DFT results

## rhombohedral C3Lu2N6 (#167)
LDA results
theoretical smallest direct gap: 3.970 eV

## hexagonal AlCu (#191), -2.4% uniaxial deformation along [1-100]
EAM (force field) results
remark: without LO-TO splitting
ω_max(Γ): 375 cm⁻¹

## orthorhombic Ge3IrSr (#42)
r2SCAN+SOC results
mean atomic volume: 20.3 Å³/atom

## GeSeS (P2/m)
r2SCAN+D3(BJ) results
crystallographic density D_x: 4.760 g/cm^3
mean nearest-neighbour distance: 2.458 Å
a: 6.039 Å
lattice parameter b: 3.506 Å
c: 6.052 Å
interaxial angle β in the conventional cell: 90.69 deg
observed: GeSeS (β): density = 3.6 g/cm³ (after shock compression)

## CaF2-type NiSi2
PBEsol results
lowest optical phonon frequency at Γ (imaginary shown as negative): 309.6 cm⁻¹
λ: 0.269
electronic mean free path ℓ at 300 K: 13.49 nm

## LuZnPO (R-3m), -2.4% uniaxial strain along [1-100]
r2SCAN0 results
theoretical smallest direct gap: 2.472 eV

## Ba4SeS2Te (Pmmm), +0.5% uniaxial strain along [001]
r2SCAN results
first-shell S bond distance (max.): 3.358 Å
mean strain normal to the load axis: -0.143 %

## rhombohedral MoTe4W (#160)
DD-RSH-CAM results
theoretical VBM–CBM gap: 1.23 eV

## tetragonal AuBaSi3 (#107)
HSE06 results
E_f: -0.36 eV/atom

## orthorhombic InO4Ta (#65), biaxial ε_∥ = +4.5%, (001) plane
AM05 results
strain energy: 44.17 meV atom⁻¹
average of the two in-plane principal stresses (tension taken as positive): 12.05 GPa

## cubic PPtSc (#216)
sX-LDA results
effective mass of electrons: 0.08 m_0

## rhombohedral CaSb2V (#160)
MACE-MPA-0 (machine-learned potential) results
remark: doubtful: it relaxed to a cell whose proportions differ from the given one's by over 8%
E_f: -0.34 eV/atom

## trigonal Si2Sn (#156), biaxial ε_∥ = +2.4%, (0001) plane
SevenNet-0 (machine-learned potential) results
strain energy: 8.713 meV atom⁻¹
average of the two in-plane principal stresses (tension taken as positive): 2.241 GPa

## CsAuCuTe2 (Cmme)
r2SCAN results
DOS within ~0.2 eV of E_F: 0.448 states/eV per atom

## tetragonal AlNi2W (#123)
r2SCAN results
mean atomic volume: 12.3 Å³/atom

## CdZn5Se3Te3 (P3m1)
PET-OMAD-S (machine-learned potential) results
mean atomic volume: 26.1 Å³/atom

## orthorhombic HfN3Zr2 (#71)
PBEsol results
longitudinal wave velocity of the polycrystalline aggregate: 7.167 km s⁻¹
transverse wave speed c_T in a polycrystalline solid: 4.125 km s⁻¹
Θ_D (elastic): 601.3 K

## cubic Lu2O7Si2 (#227)
r2SCAN results
lowest optical phonon frequency at Γ (imaginary shown as negative): 43.44 cm⁻¹

## orthorhombic BBi2GaIn2Sb2 (#25)
AM05 results
DOS within ~0.2 eV of E_F: 0.121 states/eV per atom

## Sc3As2S (P-3m1), +3.6% biaxial strain in the (0001) plane
HSE06 results
DOS within ~0.2 eV of E_F: 0.269 states/eV per atom
strain energy: 27.23 meV atom⁻¹
average of the two in-plane principal stresses (tension taken as positive): 5.890 GPa

## W3Ta (Pmm2)
EAM (force field) results
mean atomic volume: 16.9 Å³/atom

## cubic CoFeRhSi (#216), -2% uniaxial deformation along [001]
HSE12s results
magnetic moment: 1.50 μ_B/atom

## tetragonal AsBi2In4Sb (#82)
HSE06 results
mean atomic volume: 34.8 Å³/atom

## LiNbO3-type MgO3Si
HSE06 results
effective mass of electrons: 0.43 m_0